Task: estimate the rVV10 result for hcp argon (space group P6_3/mmc, hexagonal) (at 1 gigapascals).
Answer: me* 0.50 m_0
Experimentally, Ar (solid, Fm-3m) at ambient pressure has an electron mass of 0.45 m_e (from Wannier series of methyl iodide impurity, impurity absorption spectra).

Task: estimate the PET-OMat-S (machine-learned potential) result for Cd4Hg2S5Se (space group P3m1, trigonal).
Answer: bulk modulus B 50 GPa

Task: estimate the DFT-PBEsol result for EuNi (space group Cmcm, orthorhombic) (lattice fixed to that of EuPd).
Answer: average band velocity magnitude at EF 0.423 10⁵ m/s, spin polarization ratio near the Fermi energy 92.05 % and maximum atom-resolved spin moment 6.554 Bohr magnetons

Task: estimate the DFT-r2SCAN result for Rb2NiF5 (space group P4/mmm, tetragonal) (ferromagnetic).
Answer: cell volume per atom 17.9 Å3/atom

Q: What does DFT-r2SCAN give for Li2HgSiSe3Te (space group P1, triclinic) (ordered, space group P1, 50% unlike pairs)?
A: The cell volume per atom is 25.9 Å3/atom.

Task: estimate the DFT-PBEsol result for Li2MgI4 (space group Cmmm).
Answer: ΔHf -1.34 eV atom⁻¹

Q: What does WC give for PdAuIn (space group I4mm, tetragonal) (uniaxial [001] strain of -1.5%)?
A: The DOS within ~0.2 eV of EF is 0.371 states/eV per atom and the average band velocity magnitude at EF is 10.11 10⁵ m/s.

Q: What does CAM-B3LYP give for cadmium(II) oxide (space group P6_3mc, hexagonal)?
A: The computed direct gap Eg,dir is 3.834 eV and the 50th-percentile optical transition energy is 9.697 eV.
In the lab, CdO (Fm-3m) shows a smallest direct gap of 2.2 eV.

Q: What does DFT-HSE06 give for Hf2Ta3Si4 (space group P2_1/c, monoclinic) (remark: doubtful: it includes the strain energy of another functional's geometry)?
A: The ΔHf is -0.86 eV atom⁻¹.

Task: estimate the rev-vdW-DF2 result for In2CaF4 (space group I4/mmm, tetragonal).
Answer: ρ 4.714 g/cm3, avg. NN distance rNN 2.400 Å, a 3.929 Å, c 15.77 Å and average Ca-site bond length (8 nearest neighbors) 2.383 Å

Q: What does DFT-HSE06 give for PbAg2SnS4 (space group I222, orthorhombic)?
A: The ρ is 5.678 g/cm3, the avg. NN distance rNN is 2.492 Å, the a is 6.882 Å, the b lattice parameter is 7.553 Å, the c is 7.538 Å and the average Pb-site bond length (4 nearest neighbors) is 3.033 Å.

Q: What does DFT-PBEsol give for Na2Fe2OSe2 (space group I4/mmm, tetragonal) (parallel magnetic moments)?
A: The magnetization M is 1.08 μB/atom.

Q: What does DFT-r2SCAN give for Pb4SSe2Te (space group I-42m, tetragonal)?
A: The cell volume per atom is 40.8 Å3/atom.

Task: estimate the DFT-HSE06 result for B2AsSb (space group R3m) (on the lattice of B2PSb).
Answer: computed energy band gap 1.09 eV

Task: estimate the OFR2 result for LaGeTaO6 (space group P4_2nm, tetragonal) (remark: doubtful).
Answer: me* 1.37 m_0

Task: estimate the DFT-r2SCAN result for Pb4SnSe3Te2 (space group R3m, rhombohedral) (under biaxial strain of +0.75% in the (11-20) plane).
Answer: c 54.88 Å, ρ 7.594 g/cm3 and avg. NN distance rNN 3.015 Å